Calculated properties

formula, space group, method, result
Rb₄HBr₂Cl, "P2/m, #10", r2SCAN+rVV10, V/N 35.9 Å³ per atom
HgSe, P42/mnm, r2SCAN+rVV10, V_zz at the Se nucleus -8.04 ×10²¹ V/m²; selenium electric field gradient (EFG) asymmetry parameter 0.57
V(CO3)2, P21/c, r2SCAN+U, compression modulus 32 GPa
Cs₂BaOsO₆, "Fm3̄m, #225", r2SCAN, calculated band-gap energy 1.42 eV
NiPd3Zn, C2/m, r2SCAN, DOS at E_F 0.53 per eV per atom
P2-NaCoO₂, -, r2SCAN+U, calculated band-gap energy 2.71 eV
MnPdCu₂, "P4/mmm, #123", r2SCAN, saturation magnetization 1.04 T; degree of spin polarisation at the Fermi energy -15 %
C₁₂H₁₆S₂, "Pc, #7", r2SCAN + spin-orbit coupling, spin splitting ΔE_VB 0.00 meV; conduction-band spin splitting 1 meV